{"compound": "polar o-Hf0.5Zr0.5O2 with 6.25% of the cations replaced by Sn", "system": "(001) layer biaxially strained by -2%, one Hf15Zr15Sn2O64 quasirandom cell, no configurational averaging", "method": "r²SCAN+rVV10", "effective coordination number of Sn": 6.7, "mean bond length of Sn [Å]": 2.106, "effective coordination number of Hf": 6.8, "mean bond length of Hf [Å]": 2.117, "effective coordination number of Zr": 6.8, "mean bond length of Zr [Å]": 2.130}